Calculated properties

Within N12, sodium hexafluoroniobate (Fm-3m, No. 225) (constrained to the InNbF6 lattice) is found to have a lowest optical phonon at the zone centre (negative if imaginary) of -69.46 cm⁻¹.

Within HSE06, Ga4PAsSb2 (Pmm2, No. 25) is found to have a lowest optical phonon at the zone centre (negative if imaginary) of 60.01 cm⁻¹.

Within PET-OMat-S (machine-learned potential), Al3GaP2Sb2 (Cm, No. 8) is found to have a lowest optical phonon at the zone centre (negative if imaginary) of 54.56 cm⁻¹.

Ti2Pt2Ni2InAl (P-4m2) (at 6 GPa) was studied in PBEsol, where its lowest optical phonon at the zone centre (negative if imaginary) equals 74.26 cm⁻¹.